Computed values

- Li2NbAsO6 in R3: MACE-MPA-0 (machine-learned potential) lowest zone-center optical phonon frequency (negative if imaginary) 128.1 cm^-1
- HfVNi2 in P4/mmm: SevenNet-l3i5 (machine-learned potential) lowest zone-center optical phonon frequency (negative if imaginary) 95.10 cm^-1
- MgCd2SnO4 in P3m1, using the MgCd2ZnO4 cell parameters: DFT (PBEsol) density of states within about 0.2 eV of the Fermi energy 0.140 states/eV per atom
- NbTlAlAs2 in P-4m2: PET-OMat-S (machine-learned potential) (remark: without LO-TO splitting) maximum zone-center phonon frequency (no LO-TO splitting) 313 cm^-1